GaSeI (Pca21, No. 29) | r2SCAN+rVV10 | mean Bader charge (Ga): 1.05 e | mean Bader charge (Se): -0.70 e | mean Bader charge (I): -0.36 e
C4H12Cl4N2Pt (Cmce, No. 64) | r2SCAN+rVV10 | mean Bader charge (N): -1.10 e | mean Bader charge (H): 0.23 e | mean Bader charge (Pt): 0.52 e | mean Bader charge (C): 0.27 e | mean Bader charge (Cl): -0.53 e
Rh2MnMg (P4/mmm, No. 123) | DFT (r2SCAN) | mean Bader charge (Mg): 1.58 e | mean Bader charge (Mn): 0.82 e | mean Bader charge (Rh): -1.20 e
Rb3Y(AsO4)2 (P-3m1) | DFT (r2SCAN) | mean Bader charge (Rb): 0.87 e | mean Bader charge (Y): 2.32 e | mean Bader charge (As): 2.81 e | mean Bader charge (O): -1.32 e
V6FePt (Pm-3) | DFT (r2SCAN) | mean Bader charge (V): 0.61 e | mean Bader charge (Fe): -1.30 e | mean Bader charge (Pt): -2.35 e
In2YLa3 (Pmc21, No. 26) | DFT (r2SCAN) | mean Bader charge (La): 0.87 e | mean Bader charge (Y): 1.07 e | mean Bader charge (In): -1.84 e
Np2CeK2S6 (C2/m, No. 12) | r2SCAN+rVV10 | mean Bader charge (K): 0.82 e | mean Bader charge (Ce): 1.92 e | mean Bader charge (Np): 1.93 e | mean Bader charge (S): -1.24 e
Ga2ZnPtSr (I-4m2, No. 119) | DFT (r2SCAN) | mean Bader charge (Sr): 1.40 e | mean Bader charge (Pt): -1.24 e | mean Bader charge (Zn): -0.02 e | mean Bader charge (Ga): -0.07 e
LaF3 (Pmmn) | DFT (r2SCAN) | mean Bader charge (La): 2.40 e | mean Bader charge (F): -0.80 e
InMg5Sc2 (Amm2, No. 38) | DFT (r2SCAN) | mean Bader charge (In): -2.81 e
YFe6Sn6 (P6/mmm) | DFT (r2SCAN) | mean Bader charge (Y): 1.52 e | mean Bader charge (Fe): 0.01 e | mean Bader charge (Sn): -0.26 e
Sc3Y2Si4 (Pnma, No. 62) | DFT (r2SCAN) | mean Bader charge (Y): 1.58 e | mean Bader charge (Sc): 1.47 e | mean Bader charge (Si): -1.89 e